Computed values

[transition-state theory on HSE06-D3(BJ)//r2SCAN+rVV10 (no better than guessing on published processes)] Si(100)-(2×1), with one Cl on each dimer atom versus methylated amorphous SiO2 (a model of SiOCH), with 2.8 Si-CH3 and 1.4 OH per nm², initial uptake of tricarbonyl(2,3-dimethylbutadiene)ruthenium with no inhibitor, precursor at 10 Pa (remark: r2SCAN+rVV10 missed its lab check on sticking probabilities; first steps on ideal surfaces, not a film's selectivity; one patch of a glass that a learned potential made; the slab may have a lower form; this approach missed its lab check on selectivity; uptake on Cl-terminated Si may be too low; uptake on SiOCH may be too low): common logarithm of the Cl-terminated Si to SiOCH uptake-rate ratio at T = 150 °C = -6.3